Task: estimate the RPBE ΔSCF on r2SCAN+rVV10 geometries result for a surface Ta atom (bonded to 10 Ta, and to O of the adsorbate; 0.1 Å above the adsorbate-free surface's top heavy atom; one of 3 alike) beside adsorbed atomic O on Ta(110) (clean surface) (adsorbed at a surface density of 0.81 × 10¹⁴ per cm²).
Answer: core-level Ta 4f7/2 binding energy (from the Fermi level, calibrated to one measured line) 22.32 eV and core-level Ta 4f7/2 binding-energy shift (relative to the substrate's own line) 0.75 eV

Task: estimate the RPBE ΔSCF on r2SCAN+rVV10 geometries result for a surface Ta atom (bonded to 5 N, and to F of the adsorbate; 0.7 Å below the adsorbate-free surface's top heavy atom) beside intact adsorbed CHF3 on clean, distorted cubic TaN(100) surface (adsorbed at a surface density of 0.65 × 10¹⁴ per cm²) (remark: its lab check passed, but had no case like this; the thin slab distorts; the surface is metastable, as it has a lower form; the slab is probably too thin, so it may be 0.4 eV off; its calibration, in a metal, may not carry over).
Answer: core-level Ta 4f7/2 binding energy (from the Fermi level, calibrated to one measured line) 23.79 eV

Task: estimate the r2SCAN ΔSCF on r2SCAN+rVV10 geometries result for a Ta atom (bonded to 5 Cl, and to Ge of the surface) of intact adsorbed TaCl5 on bare Si0.5Ge0.5(100) in the p(2×2) buckled-dimer reconstruction (adsorbed at a surface density of 0.82 × 10¹⁴ per cm²) (remark: its lab check passed, but had no case like this; one random arrangement of the alloy; partly dissociated, with a bond stretched by over 18%; its calibration, in a metal, may not carry over; less sure, as electrons probably drifted into a level that the hole pulls down; less sure for a transition metal in a compound).
Answer: core-level Ta 4f7/2 binding energy (from the vacuum level of the adsorbate-free surface, calibrated to one measured line) 30.76 eV

Task: estimate the PBEsol ΔSCF on r2SCAN+rVV10 geometries result for a Ta atom (bonded to 4 N) of intact adsorbed Ta(NtBu)(NEt2)3 on clean (010) face of orthorhombic NiSi (Pnma, shortest axis b) (adsorbed at a surface density of 0.44 × 10¹⁴ per cm²) (remark: its lab check passed, but had no case like this; the thin slab distorts; the surface is metastable, as it has a lower form; its calibration, in a metal, may not carry over; less sure for a transition metal in a compound).
Answer: core-level Ta 4f7/2 binding energy (from the Fermi level, calibrated to one measured line) 24.04 eV

Task: estimate the HSE06 ΔSCF on r2SCAN+rVV10 geometries result for a Ta atom (in C12H29N3Ta; bonded to 3 N, and to 2 O of the surface) of the adsorbed product of the step O-H* + Ta(NtBu)(NEt2)3 → O-Ta(NtBu)(NEt2)2* + HNEt2 on amorphous Ta2O5 with 4.7 OH per nm² (coverage 0.79 per nm²) (remark: its lab check passed, but had no case like this; one small patch, and a learned potential made the glass; the surface is metastable, as it has a lower form; its calibration, in a metal, may not carry over; the product may have lower forms; less sure for a transition metal in a compound).
Answer: core-level Ta 4f7/2 binding energy (from the vacuum level of the adsorbate-free surface, calibrated to one measured line) 28.24 eV